Calculated properties

Compound & Symmetry & Case & Functional & Remark & Strontium-87 Fermi-contact hyperfine coupling [MHz] & ⁸⁷Sr anisotropic hyperfine coupling b (A∥ = a + 2b) [MHz] \\
\hline
HfZrO4 & Pc & Sr on Hf's site next to W on Hf's site, polar orthorhombic phase, Hf and Zr in alternate (001) planes, charge +1, spin 1/2, about C1 symmetry, nucleus: Sr with 8 O at 2.31 to 3.04 Å, part of the defect, 2.32 Å from the atom with the most spin & HSE06 & this charge is never the stable one; the isotropic part lacks core polarization & -19.3 & -6.90 \\